Simulation summary

compound & case & theory & remark & QCC C_Q for Zn-67 [MHz] \\
\hline
a-GaZnO (Ga:Zn = 1:5) & Zn atom (bonded to 4 O; 2.15 Å from the defect) at an O vacancy holding two H (charge +2; as one H on metal and a hydroxyl; the missing O was bonded to 1 Ga and 3 Zn; nearest metals Ga at 1.7 Å, Zn at 2.1 Å, Zn at 2.1 Å, Zn at 2.3 Å and Zn at 3.4 Å) & HSE06 on r2SCAN geometries & such values missed their lab check; a learned potential made the glass & -27.8 \\